{"compound": "Fe2PtNi", "space_group": "Pmm2", "system": "-1.5% biaxial strain in the (010) plane, other dimensions held", "method": "DFT-r2SCAN", "calculated band gap [eV]": 0.0}